Calculated properties

Pt₃Au₂ in Cmcm, No. 63 | DFT-r2SCAN | volume: 16.2 Å³/atom
ZnBeSi2N4 in Pna21 | DFT-r2SCAN | volume: 9.3 Å³/atom
CuAl₃O₆ in C2, No. 5 | r²SCAN+U | volume: 8.8 Å³/atom
CsWO₃F in P-1, No. 2 | DFT-r2SCAN | volume: 18.6 Å³/atom